First-principles data

Calculations on Ca₂Pt₄ZnAl₃ (P4̄m2, No. 115) with r2SCAN meta-GGA yield an electronic DOS at the Fermi energy of 0.36 per eV per atom. Calculations on LiNbIrIn (F-43m) with r2SCAN meta-GGA yield a nearest-neighbour bond length d(Li–In) of 2.74 Å, a nearest-neighbour bond length d(Li–Nb) of 2.74 Å and a nearest-neighbour bond length d(Nb–Ir) of 2.74 Å. Calculations on Sr₃CdRhO₆ (R3̄c, No. 167) with r2SCAN meta-GGA yield a Sr-site Vzz of -4.26 ×10²¹ V/m², an EFG asymmetry parameter η at the Sr site of 0.59, a Sr quadrupolar coupling constant CQ (absolute value) of 31.4 MHz, a frequency of the uppermost Sr NQR line of 5.09 MHz, a Cd-site Vzz of -10.2 ×10²¹ V/m² and an EFG asymmetry parameter η at the Cd site of 0.17. With r2SCAN meta-GGA, we obtain for YAcO₂Se (P4mm, No. 99) a calculated minimum vertical band gap in the presence of SOC of 3.50 eV. Calculations on cesium titanium trichloride (CsTiCl₃) (C2/m, No. 12) with r2SCAN+U+rVV10 shifted to the HSE06 gap yield a calculated blueshift of the absorption onset from the bandgap of 0.39 eV, an optical absorption edge at 10 μm⁻¹ (direct transitions only) of 3.13 eV, a linear absorption coefficient (direct transitions, 589 nm) of 0.00 per μm and an ideal solar cell efficiency for a 0.5 μm thick absorber with direct absorption only of 4.6 %. With r2SCAN meta-GGA, we obtain for Sr2Cu3AgGe4 (P-4m2) a ħω_p (intraband, unscreened) of 5.60 eV, a minimum unscreened ħω_p over polarizations of 4.82 eV, a lowest plasmon energy of 13.26 eV, a quasi-static Q_LSPR (−ε1/ε2) at 633 nm of 1.1, an absorptance averaged over the solar spectrum in the opaque limit of 34 % and a light transmittance τv of a 10 nm layer of 50 %. With r2SCAN+rVV10, we obtain for Sr2Ge2Bi (Cmmm) a D(EF) with spin-orbit interaction of 0.45 per eV per atom. With r2SCAN shifted to the HSE06 gap, we obtain for Sn₂(SO₄)₃ (P1̄, No. 2) a principal refractive index at 589 nm (28° from b) of 1.73, a refractive index at 589 nm for light polarized at 42° to a of 1.76 and a refractive index at 589 nm at 37° to the c axis of 1.76. Calculations on Ca₂AgZn₄Al₃ (P4̄m2, No. 115) with r2SCAN meta-GGA yield an electronic DOS at the Fermi energy of 0.44 per eV per atom. Calculations on K₄RuH₆ (R3̄c, No. 167) with r2SCAN shifted to the HSE06 gap yield an ordinary index no at 589 nm (E ⊥ c) of 1.86 and a refractive index nc at 589 nm of 1.87. With r2SCAN meta-GGA, we obtain for ZrTi2Pd4As4 (Pm) a bare plasma frequency ωpl of 1.11 eV, an rms band velocity at the Fermi level of 2.20 ×10⁵ m/s, a λ × ρ0 of 94.9 ×10⁻¹⁶ Ω m², a min. plasma freq. of 0.91 eV, a plasma frequency along the direction where it is highest of 1.30 eV and a ρ0λ along the best axis of 74.3 ×10⁻¹⁶ Ω m². Calculations on RbLuFeO₃ (Cmcm, No. 63) with r2SCAN+U yield a Rb-site Vzz of 5.49 ×10²¹ V/m², an EFG asymmetry parameter η at the Rb site of 0.06, a Rb quadrupolar coupling constant CQ (absolute value) of 17.7 MHz, a frequency of the uppermost Rb NQR line of 8.86 MHz, a Lu-site Vzz of -20.2 ×10²¹ V/m² and an EFG asymmetry parameter η at the Lu site of 0.62. With HSE06 hybrid DFT, we obtain for RbCeAuTe₃ (Cmcm, No. 63) a calculated min. direct gap of 1.19 eV, a calculated band gap in the presence of spin-orbit coupling of 0.80 eV and a calculated minimum vertical band gap in the presence of SOC of 1.05 eV. Calculations on Na3Rh2VSe6 (C2/m) with r2SCAN meta-GGA yield an n-type DOS effective mass of 1.6 mₑ, a Nc at 300 K of 5e+19 cm⁻³, an energy separation to the next conduction band of the same spin of 0.75 eV, an energy offset to the CBM of the other spin channel of 0.62 eV, a valence-band hole effective mass of 1.7 mₑ and a density of states effective mass of holes of 2.1 mₑ. With r2SCAN meta-GGA, we obtain for YNiRh (Imma, No. 74) an average Bader volume of Y of 14.4 Å³, an average Bader volume of Ni of 14.7 Å³ and an average Bader volume of Rh of 19.7 Å³. Calculations on Sr₄IrAu (P4/mmm, No. 123) with r2SCAN meta-GGA yield a ΔHf of -0.4 eV/atom.